According to LDA on r²SCAN+rVV10 geometries, Al substituting for Hf paired with an O vacancy at the 180° domain wall on (010) in polar orthorhombic (Pca2₁) Hf<sub>0.5</sub>Zr<sub>0.5</sub>O<sub>2</sub> (with the tetragonal pattern reversed and the polar layers in register, which is locally Pbca, cations ordered in planes that alternate along c, charge +1, defect at (0, 0, 0) and (-0.25, -0.25, 0.25) of the non-polar parent's cell, 3-fold O site, one defect per 53 Å² of wall) (remark: not checked against measurements; uncorrected for its images' field, which can attract the wall) has a binding energy to the wall (positive if they attract) of 0.032 eV and a size of its energy difference between the two domains of 0.001 eV.

At the PBEsol on r²SCAN+rVV10 geometries level, interstitial H in the +1 charge state bonded to N at a (10-10) 180° domain wall in wurtzite-phase AlN (IDB* zigzag inversion boundary, net charge +1 on the defect, defect density on the wall 1 per 185 Å²) (remark: not checked against measurements; uncorrected for its images' field, which can attract the wall) shows a binding energy to the wall (positive if they attract) of 0.550 eV and a size of its energy difference between the two domains of 0.000 eV.

According to r²SCAN+rVV10, a vacancy of O at the 180° domain wall on (010) in polar orthorhombic (Pca21) HfO2 (with the tetragonal pattern reversed and the polar layers in register, which is locally Pbca, charge +2, defect at (0.25, 0.25, 0.25) of the non-polar parent's cell, 4-fold O site, one defect per 53 Å² of wall) (remark: not checked against measurements; uncorrected for its images' field, which can attract the wall) has a binding energy to the wall (positive if they attract) of -0.004 eV and a size of its energy difference between the two domains of 0.000 eV.

According to r²SCAN on r²SCAN+rVV10 geometries, Si substituting for Hf at the 180° domain wall on (010) in ferroelectric orthorhombic (Pca2_1) HfO<sub>2</sub> (defect of charge 0 at (0, 0, 0) in paraelectric parent coordinates, one per 53 Å² of Pbca-like wall, tetragonal pattern inverted, polar layers unshifted) (remark: not checked against measurements) has a binding energy to the wall (positive if they attract) of 0.009 eV and a size of its energy difference between the two domains of 0.001 eV.